First-principles data

Task: estimate the LDA on r²SCAN+rVV10 geometries result for a substrate-free HfO2 film with a thickness of 8 cation layers, cut parallel to the (110) plane of the polar Pca21 crystal (c as the polar axis, uptake of 3 H2O per surface in a 36 Å² cell) (remark: not checked against measurements).
Answer: energy with respect to the bulk monoclinic (P21/c) phase and isolated H2O at 0 K -162.4 meV per cation and ΔE_bulk of the parent phase relative to the m-phase (P21/c) 48.6 meV per cation

Q: What does LDA on r²SCAN+rVV10 geometries give for a free-standing (100) film of 8 cation layers cut from tetragonal (P42/nmc) ZrO2 (indexed on a 3.6 × 3.6 × 5.2 Å cell, with 1 H2O taken up on each face per 37 Å² cell) (remark: not checked against measurements; it may have no barrier to the lower form; only metastable)?
A: The energy with respect to the bulk monoclinic (P21/c) phase and isolated H2O at 0 K is 277.5 meV per cation.

Q: What does PBEsol on r²SCAN+rVV10 geometries give for a slab model of the monoclinic Hf0.5Zr0.5O2 (111) surface (P21/c, free-standing, 3 cation layers) (alternating Hf/Zr layers, coverage of 4 H2O per 49 Å² surface cell on each side) (remark: not checked against measurements)?
A: The energy with respect to the bulk monoclinic (P21/c) phase and isolated H2O at 0 K is -121.9 meV per cation.